Simulation summary

1. MgZr2Ti (space group P4/mmm), neutral H interstitial, 36-atom cell: DFT-r2SCAN maximum host-atom displacement 0.048 Å
2. (10-10) VMoC2 surface (space group P-3m1, No. 164), film 5.0 angstroms in thickness: HLE17 vacuum work function 5.10 eV